Compound & Space group & System & Functional & Remark & Result \\
\hline
TaN & Fm-3m & free-standing [100] nanowire (d = 0.61 nm), 12 atoms per repeat, as Ta6N6 & PBEsol + non-self-consistent spin-orbit coupling on rescaled r2SCAN geometries & partly reconstructed from the ideal cut & density of states at the Fermi level 0.502 states/(eV atom) \\
amorphous Ga-Zn oxide (Ga:Zn = 1:2) & - & O atom (bonded to 1 Ga and 3 Zn; 3.44 Å from the defect) at an O vacancy holding one H (charge +1; as H on metal; the missing O was bonded to 4 Zn; nearest metals Zn at 1.7 Å, Zn at 2.0 Å, Zn at 2.2 Å, Zn at 2.7 Å and Zn at 3.2 Å) & r²SCAN & not checked against measurements; a learned potential made the glass; without the cell's charged background, about 0.2 eV higher per unit of positive charge; with the core hole its sign may differ & initial-state O 1s binding-energy shift (relative to its element's mean in the defect-free film) 0.26 eV; initial-state O 1s binding-energy shift (relative to the same atom without the defect) -0.05 eV \\
La-doped antipolar orthorhombic Pbca HfO2 with 12.5% La on the cation sites and 3.12% charge-compensating O vacancies on the O sites & - & clamped to the polar phase's (111) plane at +2% biaxial strain, in its own lowest orientation, one quasi-random Hf28La4O62 cell & r2SCAN+rVV10 & - & effective coordination number of La 7.2; mean bond length of La 2.442 Å; effective coordination number of Hf 6.4; mean bond length of Hf 2.137 Å; effective coordination number of O 3.2; mean bond length of O 2.150 Å \\
unmodified copper (100) & - & ordered monolayer of the phosphonic acid C6H6F9O3P (R-PO(OH)2 → RPO3H* + ½ H2, R = 1H,1H,2H,2H-perfluorohexyl) & BEEF-vdW on rev-vdW-DF2 geometries & not checked against measurements; a small difference, which magnifies errors & reaction energy per added molecule (on going from 2.25 to 2.63 per nm², negative if favourable) -1.9 eV; reaction energy per added molecule (on going from 2.63 to 3.16 per nm², negative if favourable) -1.7 eV \\
Ti–O bond cleavage in TiF3-OTi(OH)3 (a cluster model of TiO2) by HF2⁻ in aqueous solution & - & 3 further explicit waters, etchant at 1 mol/L, an alternative to the lowest path found, a path on which the metal first binds the new group & PBE0-D3(BJ)/SMD//B3LYP-D4 & this method missed its lab check; the metal has fewer neighbors than in many solids, so may react far more easily than its film; the metal may hold too few waters; ωB97M-V's barriers on metals are below measured ones; forms with a further bridge, which can be much lower, were left out & Gibbs energy barrier at 25 °C (largest rise from the reactants or any minimum reached first) 70.1 kJ/mol \\
Si(100)-(2×1), with one OH and one H on each dimer, and every OH on the same side of the row & - & O atom (in C3HCoNO4; bonded to N, and to Si of the surface) of reacted Co(CO)3(NO) (turned into C3HCoNO4 (with H from the slab, on Si)), coverage 0.85 per nm² & r2SCAN ΔSCF on r2SCAN+rVV10 geometries & not checked against measurements; the surface is metastable, as it has a lower form; other products may be lower; less sure, as electrons probably drifted into a level that the hole pulls down & core-level O 1s binding-energy shift (relative to O bonded to N in gaseous Co(CO)3(NO)) -3.73 eV; final-state (screening) part of the O 1s shift (relative to O bonded to N in gaseous Co(CO)3(NO)) -1.23 eV \\
CoAl & Pm-3m & cleavage fracture on (211) planes, cut between atomic planes 1.15 Å apart, with Co and Al outermost on both sides & r²SCAN & not checked against measurements; alternating moments, which are left out, would lower it & rigid work of separation (both faces together, unrelaxed) 6.04 J/m²; peak traction (in rigid separation) 39.4 GPa; opening at the peak traction 0.6 Å; rigid work of separation per broken bond 0.46 eV \\
Al(dmap) adsorbed on Al/Cu-terminated η2-CuAl(001) (axes b < c < a) & - & dmap: 1-dimethylamino-2-propoxide & rev-vdW-DF2 & this method missed its lab check & formation energy (against Al(s), CH4(g), H2O(g), NH3(g) and H2(g)) 2.02 eV \\